Calculated properties

We ran r2SCAN+rVV10 on Sr2SnBiAs (space group #11) and found that its NN Sn–As separation is 2.70 Å, its NN Sn–Bi separation is 2.98 Å and its NN Sr–As separation is 3.01 Å.

We ran DFT (r2SCAN) on Sr2In5Sn (space group #107) and found that its formation energy per atom is -0.4 eV per atom.

We ran DFT (r2SCAN) on Na4AlSbO6 (space group #5) and found that its formation energy per atom is -2.1 eV per atom.

When Cr2NiRh2 (space group #12) is calculated with DFT (r2SCAN), the R at λ = 450 nm is 67 %, the R at λ = 550 nm is 70 %, the R at λ = 633 nm is 70 % and the R at λ = 650 nm is 71 %.